Simulation summary

| Crystal | System | Functional | Remark | Result |
|---|---|---|---|---|
| w-ZnS:Mg with Mg at 41.7% of cation sites | zero pressure, one Zn28Mg20S48 SQS | HSE06 | not checked against measurements | ε_11^S (static, ⊥ c) 7.37; ε_33^S (static) 7.85; ε_xx^∞ (x ⊥ c) 4.47; high-frequency relative permittivity ε_∞ along c 4.55 |
| wurtzite-structure GaN containing 16.7 at.% beryllium and 16.7 at.% germanium relative to total cations | zero pressure, one Ga32Be8Ge8N48 SQS | r2SCAN+rVV10 | not checked against measurements | ε_11^S (static, ⊥ c) 9.94; ε_33^S (static) 10.94 |
| wz-Zn0.67Mg0.33O alloyed with S at an anion fraction of 8.33% | zero pressure, one Zn32Mg16O44S4 SQS | PBEsol | not checked against measurements | ε_11^S (static, ⊥ c) 8.27; ε_33^S (static) 9.41 |
| wurtzite-structure ZnO containing 25 at.% sodium and 25 at.% aluminum relative to total cations | zero pressure, one Zn24Na12Al12O48 SQS | r2SCAN+rVV10 | not checked against measurements | ε_11^S (static, ⊥ c) 8.25; ε_33^S (static) 8.62 |